Calculated properties

Q: What does GGA-PBEsol give for the band of the bend of OH bonded to Si (mixed with the Si-O stretch of OH bonded to Si; motion of the slab's own bonds; one mode per cell) at the reacting site before the step O-H* + GaMe3 → O-GaMe2* + CH4 on SiO2(101) (α-cristobalite, 4.9 single silanols/nm²) (1.6 nm² cell) (remark: such values missed their lab check in r2SCAN+rVV10)?
A: The harmonic vibrational wavenumber ν̃ is 991 cm^-1.